| Compound | Symmetry | Case | Theory | Remark | Result |
|---|---|---|---|---|---|
| MgZn$_{2}$Al$_{3}$Sb$_{3}$Te$_{3}$ | Cm, No. 8 | - | SCAN+rVV10 | - | m$_{h}$* (harmonic average over directions) 0.218 m_e; formation energy referenced to the R3m phases of ZnAlSbTe and MgAlSbTe 1.943 meV/atom |
| BaPt$_{2}$Cd$_{4}$ intermetallic | P4$_{2}$/mnm, No. 136 | substitutional In on the Cd site, site fraction 1/16 | MS-PBEl | - | near-Fermi-level density of states (DOS, window half-width ≈ 0.4 eV) 0.344 states/eV per atom |
| BNbO$_{4}$ | F$\bar{4}$3m, No. 216 | (110) surface plane, film thickness 13.4 Å | HISS+SOC | - | E$_{vac}$ − E$_{VBM}$ 8.11 eV |
| Rb2MgI4 | I4/mmm | - | DFT (r2SCAN) | - | volume 44.0 Å³/atom |
| TiSe$_{2}$ (titanium diselenide) | P6$_{3}$/mmc, No. 194 | sheet, 2 monolayers | TM | doubtful | WF 5.66 eV |
| ordered Sn$_{0.5}$Ge$_{0.1875}$Si$_{0.3125}$ | Pm, No. 6 | substitutional Pb on the Sn site (site 7 of 8), site fraction 1/16 | DFT-PBEsol | - | ΔE$_{sub}$ 0.55 eV |
| Zr$_{4}$TiIn$_{3}$ intermetallic | I4/mmm, No. 139 | (100) surface plane, film thickness 4.3 Å | DFT (LDA) | - | WF 4.03 eV |
| Mg$_{3}$Ga intermetallic | P$\bar{6}$m2, No. 187 | (11$\bar{2}$0) surface plane, film thickness 4.8 Å | DFT (r2SCAN) | - | WF 3.49 eV |